Calculated properties

We ran r2SCAN+rVV10 on a surface Zn atom (bonded to 3 O, and to Cl of the adsorbate; 1.3 Å below the adsorbate-free surface's top heavy atom) beside the adsorbed product of the step O-H* + GaCl3 → O-GaCl2* + HCl on hydroxylated (0001) surface of wurtzite ZnO with 5.6 bridging OH groups per nm² (coverage 0.92 × 10¹⁴ cm⁻²) (remark: the slab has an unscreened polarization field; the product may have lower forms) and found that its shortest Zn-O bond distance is 1.94 Å, its d<sub>max</sub>(Zn–O) is 1.99 Å and its distance from surface Zn to the bonded Cl atom of the adsorbate is 2.47 Å.